- germanium (100) surface, initially bare with p(2×2) buckled dimers, with 6.3 × 10¹⁴ O atoms/cm² adsorbed, removal of one surface atom as GeO(g), 1.28 nm² supercell: r2SCAN+rVV10 (remark: not checked against measurements; a rebuilt layer, which a real surface needn't reach; an upper bound) removal energy at the easiest site found, with any ligands taken from the surface 3.20 eV
- interstitial H in amorphous Ga-Zn oxide (Ga:Zn = 1:2), mean over sites: DD-PBE0 (remark: a learned potential made the glass; not checked against measurements; some of its traps are shallow in r2SCAN, and may ionise in a larger cell) (1+/1−) defect level below the bottom of the conduction band 0.13 eV, E_c − E(+1/-1), both charge states taken after any downhill hop 0.15 eV
- one aluminum atom on an unsupported 1H-phase MoS₂ monolayer with one sulfur vacancy on the upper side: rev-vdW-DF2 on r2SCAN+rVV10 geometries (remark: the same calculation in r2SCAN+rVV10 missed its lab check) binding energy at the most stable site, relative to the free atom (positive = bound) 2.57 eV, saddle-point energy for permeation relative to the free atom 1.60 eV, ΔE_min (ref. adatom on pristine sheet) -1.07 eV, relative energy of the pass-through transition state (zero: adatom on pristine sheet) 3.10 eV
- the reaction Ti(N(CH3)2)* → Ti* + N(CH3)2* on Si/Ti-terminated C54-TiSi2(131) (axes a < b < c): rev-vdW-DF2 (remark: this method puts whole depositions too far uphill) reaction energy with each species adsorbed separately 0.65 eV
- NiAl (Pm-3m), B trapped at a vacancy of Al, B next to 8 Ni and 6 Al: PBEsol on rescaled r2SCAN geometries (remark: not checked against measurements; the lone vacancy reconstructs, with one Ni atom moved from its own site to a site of Al) interstitial B–vacancy binding energy without zero-point correction (positive = attractive) 2.88 eV, trapping energy of interstitial boron at the vacancy (positive if trapping is favourable, including r2SCAN zero-point energy) 2.97 eV
- CoSi2 (Fm-3m), fluorite-type structure, under a constant hydrostatic pressure of 4 GPa, in shear on (001) along [110], other stresses relaxed, stress and strain counted from the hydrostatic state: RPBE (remark: past the first instability in r2SCAN) Cauchy shear stress at 12.2% shear strain 8.59 GPa, Cauchy shear stress at 13.1% shear strain 8.68 GPa, Cauchy shear stress at 14% shear strain 8.77 GPa, Cauchy shear stress at 14.9% shear strain 8.88 GPa, Cauchy shear stress at 15.8% shear strain 9.22 GPa, Cauchy shear stress at 17.5% shear strain 10.8 GPa
- a free-standing (111) film of 4 cation layers cut from cubic P-43m HfO2, bare, held to its symmetry: r2SCAN+rVV10 (remark: the same calculation in HSE06 missed its lab check; keeps its phase only while its symmetry is held; the k-mesh can miss a band edge) bulk-based ionization potential (IP) of the surface with higher E_vac 7.73 eV, bulk-based ionization potential (IP) of the surface with lower E_vac 7.68 eV
- a-InGaZnO (In:Ga:Zn = 3:2:1), In atom (with a share of the trapped electrons; neighbours O at 2.20, 2.21, 2.30, 2.31 and 2.33 Å; nearest metal In at 2.85 Å; 4.74 Å from the defect) at interstitial H (charge -1; as a hydroxyl; nearest metals Zn at 2.6 Å, Ga at 2.6 Å, In at 2.8 Å, Ga at 2.9 Å and Zn at 3.3 Å): HSE06 on r2SCAN geometries (remark: such values missed their lab check, which had only other elements; a learned potential made the glass; metals trap two of the electrons, and in HSE06 such forms are almost never as stable as charge +1; includes a lasting rearrangement of the glass) ¹¹⁵In quadrupolar coupling constant C_Q 220 MHz, EFG asymmetry parameter η 0.56
- reaction Ti(CH3CH(CH3)O)4(g) + 2 Al(N(CH3)2)3(g) → TiAl2(s) + 4 CH3CHCH2(g) + 2 CH3NCH2(g) + 4 HCN(g) + 4 CO(g) + 13 H2(g): optB88-vdW//rev-vdW-DF2 (remark: this method missed its lab check, putting depositions too far uphill) ΔE_elec of reaction 25.84 eV, Δ_rG at 200 °C, p_i = 1 bar for every gas 5.74 eV, Δ_rG at 300 °C, p_i = 1 bar for every gas 2.32 eV, Δ_rG at 400 °C, p_i = 1 bar for every gas -1.12 eV
- pristine Cu(111), reaction HfCp(NMe2)3 → C11H22HfN3* + H* (by C-H scission; HfCp(NMe2)3 = (cyclopentadienyl)tris(dimethylamido)hafnium) at a full inhibitor layer of benzenethiol (bound by PhSH → C6H5S* + ½ H2; 5.4 per nm²), less one molecule per cell,, surface cell area 1.48 nm²: r2SCAN+rVV10 (remark: a surface atom is drawn up, over an unknown barrier; an unconfirmed saddle) C–H distance of the forming or breaking bond in the activated complex 2.17 Å, H–Cu distance of the forming or breaking bond in the activated complex 1.57 Å, C–Cu distance of the forming or breaking bond in the activated complex 3.53 Å
- pristine Pt(111), reaction RuCpEt(CO)2 → Ru(C5H5)Et(CO)* + CO* (RuCpEt(CO)2 = dicarbonyl(cyclopentadienyl)(ethyl)ruthenium), surface cell area 1.07 nm²: r2SCAN+rVV10 (remark: not checked against measurements; its electronic state is in doubt) annealed-surface reaction energy, separated reactants to adsorbed products -3.19 eV
- the reaction RuOF4* + AlH3* → AlH3F* + RuOF3* on Ru(0001): harmonic transition-state theory on rev-vdW-DF2 (remark: this method missed its lab check on barriers) log10 of the forward rate coefficient in s⁻¹ per surface site at 200 °C, for unit coverages of the reactants 11.1, log10 of the forward rate coefficient in s⁻¹ per surface site at 300 °C, for unit coverages of the reactants 11.2, log10 of the forward rate coefficient in s⁻¹ per surface site at 400 °C, for unit coverages of the reactants 11.3, log10 of the site-normalized backward rate constant in s⁻¹ at unit coverages, 300 °C -9.4
- a-InGaZnO (In:Ga:Zn = 4:2:3), O atom (bonded to 1 In and 2 Ga; 3.81 Å from the defect) at an O vacancy holding one H (charge -1; as H on metal; the missing O was bonded to 3 In; nearest metals In at 1.7 Å, In at 2.1 Å, In at 2.3 Å, Ga at 3.0 Å and Zn at 3.1 Å): r2SCAN (remark: not checked against measurements; a learned potential made the glass; it may ionize in a larger cell; metals trap two of the electrons, and in HSE06 such forms are almost never as stable as charge +1; without the cell's charged background, about 0.2 eV higher per unit of positive charge; with the core hole its sign may differ) initial-state chemical shift of the O 1s binding energy from its mean in the defect-free film 0.48 eV, defect-induced initial-state shift in the O 1s binding energy of the same atom 0.07 eV
- one Pt atom on free-standing monolayer 1H-MoS2 with one Mo vacancy, at the transition state for passing through: r2SCAN+rVV10 d_⊥ from the sheet mid-plane 0.52 Å, Bader charge on the Pt atom 0.19 e, m_Hirshfeld(Pt) 0.00 μ_B, M_tot 0 μ_B, d_min(Pt–S) 2.27 Å, deformation energy of the sheet 0.22 eV
- Rh adatom on freestanding 1H-MoS₂ (monolayer) with one Mo atom substituted by Nb, relaxed adsorption geometry: r2SCAN+rVV10 Bader charge on the Rh atom 0.42 e, m_Hirshfeld(Rh) 1.33 μ_B, M_tot 2 μ_B, d_min(Rh–S) 2.31 Å, d_min(Rh–Nb) 2.83 Å
- otherwise Cl-covered Si(001)-2×1, reaction SiH4(g) → SiH3* + H* (dissociative adsorption) at the two atoms of one dimer (bare Si and bare Si), 2.36 nm² cell: r2SCAN+rVV10 ZPE contribution to the surface reaction barrier E_a, referenced to the adsorbed reactant -0.02 eV, ΔZPE of the transition state relative to the separated reactants 0.03 eV, change in the pre-reaction adsorption energy on including ZPE 0.05 eV, change in the product's energy relative to the separated reactants on including ZPE 0.07 eV
- Si₂ON₂ (disilicon dinitride oxide) (No. 36), S on the N site: r2SCAN with HSE06 band edges (remark: the host's gap may be too narrow; the carriers probably lie mostly on the host's atoms; this method missed its lab check) (1+/1−) defect level above the top of the valence band 4.66 eV, (1+/1−) defect level below the bottom of the conduction band 1.96 eV
- free-standing ZrO₂ slab (parent phase: polar orthorhombic Pca21, orientation: (010), cation layers: 6), bulk P along [001], NH₃ surface density of 2 per 27 Å² on each of the two faces: r2SCAN+rVV10 (remark: not checked against measurements; sensitive to the arrangement of H; the k-mesh can miss a band edge) average bulk-based EA of the two surfaces 0.95 eV
- a-Al₂O₃ (7.2 OH/nm²), reaction O-H* + PCl3 → O-PCl2* + HCl, surface cell area 1.11 nm², p = 10 Pa: transition-state theory on HSE06-D3(BJ)//r2SCAN+rVV10 (remark: r2SCAN+rVV10 missed its lab check on sticking probabilities; a lower path may exist; includes a surface proton's move; one patch of a glass that a learned potential made; other bonds change too; the slab has a lower form) base-10 logarithm of the per-site net rate in s⁻¹ at 150 °C, assuming no competing reactions -1.6, base-10 logarithm of the per-site net rate in s⁻¹ at 250 °C, assuming no competing reactions -1.5, base-10 logarithm of the per-site net rate in s⁻¹ at 350 °C, assuming no competing reactions -1.4, base-10 logarithm of the per-site net rate in s⁻¹ at 450 °C, assuming no competing reactions -1.3
- monoclinic HfO₂(001) slab confined between the (001) faces of two TaC electrodes, O atom (bonded to 2 Hf at 2.03 to 2.04 Å and 1 Ta at 2.14 Å; 2.1 Å into the monoclinic HfO2(001) from the electrode's outer plane) in a stack: r2SCAN (remark: one small model of the interface) ground-state atoms-in-molecules (AIM) charge on O -1.34 e, electron gain on the core-hole atom in bands within about 1 eV of the Fermi level -0.01
- amorphous InGaZnO4, 96 O atoms, defect-free, quenched sample 1: HSE06 on r2SCAN geometries (remark: such values missed their lab check; a learned potential made the glass) overall mean magnitude of the ¹⁷O NMR quadrupolar coupling C_Q 4.02 MHz, site-averaged magnitude of the ¹⁷O NMR quadrupolar coupling C_Q (54 sites with 3 metal atoms in the first coordination shell) 5.03 MHz, site-averaged magnitude of the ¹⁷O NMR quadrupolar coupling C_Q (42 sites with 4 metal atoms in the first coordination shell) 2.71 MHz
- amorphous In-Zn-O with In:Zn = 1:5, Zn atom (with a share of the trapped electrons; neighbours O at 2.01, 2.02 and 2.11 Å; nearest metal Zn at 2.54 Å; 2.5 Å from the defect) at an O vacancy holding one H (charge -1; as H on metal; the missing O was bonded to 1 In and 3 Zn; nearest metals Zn at 1.8 Å, Zn at 2.2 Å, In at 2.3 Å, Zn at 2.5 Å and Zn at 3.1 Å): r2SCAN (remark: not checked against measurements; a learned potential made the glass; it may ionize in a larger cell; metals trap two of the electrons, and in HSE06 such forms are almost never as stable as charge +1; without the cell's charged background, about 0.2 eV higher per unit of positive charge; with the core hole its sign may differ) initial-state chemical shift of the Zn 1s binding energy from its mean in the defect-free film 0.93 eV, defect-induced initial-state shift in the Zn 1s binding energy of the same atom 0.90 eV
- gaseous ZnMe(NiPr2), name: (diisopropylamido)(methyl)zinc: ωB97M-V//ωB97X-D3(BJ) (remark: the ion is at best metastable) Zn 4s AO contribution to the excess-electron MO (optimized anion) 37 %, C 2p AO contribution to the excess-electron MO (optimized anion) 9 %, C 2s AO contribution to the excess-electron MO (optimized anion) 5 %, excess-electron MO fraction outside the free atoms' occupied AO shells (optimized anion) 40 %, r.m.s. radius of the attached electron's orbital in the geometry-optimised anion 2.6 Å
- dissociation of adsorbed AlHCl₂ into adsorbed AlCl₂ and H on Mo(110): RPBE//rev-vdW-DF2 (remark: this method puts whole depositions too far uphill) reaction energy with each species adsorbed separately -0.15 eV